DFT results

Task: estimate the r2SCAN ΔSCF on r2SCAN+rVV10 geometries result for a surface Ru atom (bonded to H, O and 9 Ru; 1.1 Å below the adsorbate-free surface's top heavy atom; one of 2 alike) beside adsorbed atomic H on Ru(0001) with one hcp-bound O atom per four top-layer Ru atoms (2×2 periodicity) (coverage 0.99 per nm²).
Answer: Ru 3d5/2 core-level binding energy relative to E_F (calibrated against one experimental peak) 280.07 eV, binding energy offset of the ruthenium 3d5/2 photoemission peak from the substrate's own peak 0.08 eV, initial-state component of the Ru 3d5/2 binding energy shift with respect to the substrate line 0.15 eV and final-state contribution to the Ru 3d5/2 core-level shift relative to the substrate peak -0.07 eV

Task: estimate the RPBE ΔSCF on r2SCAN+rVV10 geometries result for a surface Ru atom (bonded to H, 6 Al and 4 Ru, and to C of the adsorbate; level with the adsorbate-free surface's top heavy atom; one of 2 alike) beside intact adsorbed CoCp2 on bare (110) face of RuAl (coverage 1.00 per nm²) (remark: its lab check passed, but had no case like this; partly dissociated, with a bond stretched by over 18%; its calibration, in a metal, may not carry over; at best metastable, as a reacted form is lower).
Answer: Ru 3d5/2 core-level binding energy relative to E_F (calibrated against one experimental peak) 278.99 eV

Task: estimate the r2SCAN ΔSCF on r2SCAN+rVV10 geometries result for a Ru atom (in C8H8O2Ru; bonded to 6 C, and to O of the surface) of the adsorbed product of the step Ru(chd)(CO)3 → Ru(chd)(CO)2* + CO (chd = 1,3-cyclohexadiene) on hydroxylated α-cristobalite SiO2(101) (single silanols, 4.9 OH/nm²) (coverage 0.61 per nm²) (remark: its lab check passed, but had no case like this; its calibration, in a metal, may not carry over; the product may have lower forms; less sure for a transition metal in a compound).
Answer: BE(Ru 3d5/2) relative to E_vac of the surface prior to adsorption (single-line experimental calibration) 286.48 eV

Task: estimate the PBEsol ΔSCF on r2SCAN+rVV10 geometries result for a Ru atom (bonded to 4 O, and to N of the surface) of intact adsorbed RuO4 on NH2/NH-terminated a-Si3N4 (4.3 NH2 nm⁻², 4.3 NH nm⁻²) (coverage 0.86 per nm²) (remark: its lab check passed, but had no case like this; one small patch, and a learned potential made the glass; the surface is metastable, as it has a lower form; its calibration, in a metal, may not carry over; a bond of the surface opens; less sure, as electrons probably drifted into a level that the hole pulls down; functionals disagree widely; less sure for a transition metal in a compound).
Answer: BE(Ru 3d5/2) relative to E_vac of the surface prior to adsorption (single-line experimental calibration) 287.50 eV